Computed values

| Formula | System | Theory | Remark | dTS(Hf–I) of the bond cleaved in the reaction [angstrom] | Minimum possible magnitude of the transition state's imaginary frequency [1/cm] | Zero-point energy difference between the transition state and the separated reactants [eV] |
|---|---|---|---|---|---|---|
| bare C54-phase TiSi2(001) | reaction HfI4 → HfI3* + I*, supercell area of 1.57 nm² | r2SCAN+rVV10 | other bonds change too; the saddle may be that of another motion; the slab has a lower form | 5.27 | 28 | 0.02 |